## 4H-silicon carbide, Zn substitutional on Si (ZnSi), 4H polytype, charge -1, spin 1/2, on the hexagonal site of Si, about Cs symmetry, nucleus: C with 3 Si at 1.82 to 1.83 Å and 1 Zn at 2.00 Å, 3.35 Å from the atom with the most spin, mean of 2 alike
PBEsol on HSE06 geometries results
remark: a mean over unlike nuclei or directions
isotropic HFCC for ¹³C: 5.01 MHz
dipolar ¹³C hyperfine coupling constant T (A∥ = a_iso + 2T): 7.24 MHz
spin density integrated over the atom's Voronoi cell: 0.074 electrons

## gaseous diethylamine (HNEt2), N atom (bonded to H and 2 C), isolated molecule
PBEsol ΔSCF on r2SCAN+rVV10 geometries results
nitrogen 1s ionisation energy referred to the vacuum level and calibrated against one measured line: 404.54 eV
N 1s BE shift from N with 3 bonded H neighbors in NH3 vapor: -0.98 eV

## gaseous GeMe(OMe)2, name: dimethoxo(methyl)germanium
PBE0-D3(BJ)//ωB97X-D3(BJ) results
remark: not checked against measurements
vertical ionisation energy (VIE): 7.80 eV
AIE: 6.61 eV
vertical first electron affinity: 1.08 eV
adiabatic electron affinity: 1.89 eV
negative-ion vertical detachment energy: 2.51 eV

## bare Cu(111) slab, Ge atom (in GeH3; bonded to 3 H, and to 3 Cu of the surface) of reacted GeH4 (split into GeH3 (on Cu) and H (on Cu)), coverage 1.14 × 10¹⁴ cm⁻²
PBEsol ΔSCF on r2SCAN+rVV10 geometries results
remark: not checked against measurements; a 3p hole stands in for the 3d one; other products may be lower
Ge 3d5/2 CLS relative to Ge coordinated to 4 H in an isolated GeH4 molecule, with the pre-adsorption surface work function added: -2.59 eV

## Nb3Si2 (#127)
RPBE//rev-vdW-DF2 results
ΔfH at T = 298 K within the harmonic approximation: -0.644 eV/atom

## reaction of [Sn(H2O)5]²⁺ with C5H7O2⁻ in water to give [Sn(C5H7O2)(H2O)2]⁺ and 3 H2O, ligand, in any protonation state: acetylacetonate
PBE0-D3(BJ)/SMD//B3LYP-D4 with 12 explicit outer waters results
remark: the same calculation in ωB97M-V/SMD missed its lab check; the method's mean absolute error on like measurements is 2.2 log units
log10 of the stability constant at 25 °C: 7.1

## gas-phase dissociative electron attachment e⁻ + Ir(Me-amd)(CO) → Ir(Me-amd)⁻ (rearranged) + CO, Me-amd: N,N'-dimethylacetamidinato
PBE0-D3(BJ)//ωB97X-D3(BJ) results
remark: not checked against measurements; includes a large, rough spin-orbit shift
thermodynamic energy threshold E_thr at 0 K: 2.62 eV

## CH3N(C)CH2* + O* → CH3N(C)CH* + OH* on Ru(0001)
RPBE//rev-vdW-DF2 results
energy barrier measured from the isolated adsorbed reactants: 1.59 eV